Within DFT-HSE06, a B-on-N substitution in marcasite-type ruthenium dinitride (substituted fraction x = 1/16) is found to have a substitutional energy of -0.04 eV.

A W-on-Pd substitution (4-fold site) in trigonal Pd2Si (dipalladium silicide) (No. 157) (substituted fraction x = 1/18) was studied in DFT-r2SCAN, where its electronic density of states near the Fermi level (within about 0.4 eV) equals 0.330 states/eV per atom.

Within DFT-HSE06, a (100) film of ScZrIn (about 8 Å thick, with Pb for the outermost In) is found to have an electron work function of 3.18 eV.

monoclinic Pb2Ga19N9P12 (No. 8) (intermediate pair) was studied in vdW-DF2 (remark: doubtful: it includes the strain energy of another functional's geometry), where its pair binding energy (negative = bound) equals 0.196 eV.